DFT results

SnRu2Sr3O9 (Cmmm, #65) (+0.75% isotropic strain within the (001) plane) was studied in GGA-PBE, where its net magnetic moment equals 0.28 μB per atom.

SnSi5C6 (P3m1, #156) was studied in RPBE, where its hole mass (harmonic mean over directions) equals 0.592 m_e.

Within GGA-PBE, NiCuIn (P3m1) is found to have a formation energy of -0.01 eV per atom.

NbRuCa2O6 (P4/mmm, #123) was studied in PW91, where its net magnetic moment equals 0.12 μB per atom.

W3NbS7Se (P3m1, #156) was studied in r2SCAN+D3(BJ), where its density of states within about 0.4 eV of the Fermi level equals 0.200 states/eV per atom.

YSc6N7 (Immm, #71) was studied in DFT-LDA (remark: doubtful: it includes the strain energy of another functional's geometry), where its formation energy equals -2.24 eV per atom.

ordered Ba0.5Sr0.5Zr0.5Ti0.5O3 (Pmm2, #25) (under uniaxial strain of -1.5% in the [001] direction) was studied in GGA-PBE, where its longest distance from Ba to its first shell of neighbours equals 2.996 Å and its mean transverse strain equals 0.317 %.

Within r²SCAN, CrMgRbF7 (Cmcm, #63) is found to have a net magnetic moment of 0.20 μB per atom.